At the r2SCAN meta-GGA level, the bound Cl–vacancy pair, with the vacancy on the Nb site, in NbC [Fm-3m] (Cl next to 5 Nb and 9 C, host C displaced off the lattice sites) shows a lowest of the three local vibrational mode energies of Cl (host atoms fixed) of 28 meV, a Cl vibrational energy ħω (middle of three modes, frozen host lattice) of 41 meV and a vibrational quantum hν of Cl in a rigid host (stiffest of three modes) of 42 meV.